crystal & space group & case & method & remark & highest Γ-point phonon frequency [1/cm] \\
\hline
Al1 Cu1 Ru1 & F$\bar{4}$3m, No. 216 & -3% biaxial strain in the (111) plane & PET-MAD-S 1.6 (machine-learned potential) & without LO-TO splitting & 297 \\